First-principles data

| Formula | Case | Theory | Remark | Binding energy (positive if bound) relative to 2 separate atoms of interstitial F 5.4 Å into the amorphous SiO2 (Fermi level at the VBM of 4H-SiC) [eV] | Binding energy (positive if bound) relative to 2 separate atoms of interstitial F 5.4 Å into the amorphous SiO2 (Fermi level at mid-gap of 4H-SiC) [eV] | Binding energy (positive if bound) relative to 2 separate atoms of interstitial F 5.4 Å into the amorphous SiO2 (Fermi level at the CBM of 4H-SiC) [eV] |
|---|---|---|---|---|---|---|
| V_O + 2F near the SiO2/4H-SiC(11-20) interface | at a depth of 0.6 Å in amorphous SiO2 from interface 1 | HSE06 | one site in one model; not checked against measurements | 7.24 | 4.24 | 1.10 |